With r2SCAN, we obtain for Y2Ag3Al5 intermetallic [Ibam, orthorhombic] a reflectance (450 nm) of 49 %, a reflectance (550 nm) of 47 %, a reflectance (633 nm) of 48 % and a reflectance (650 nm) of 48 %.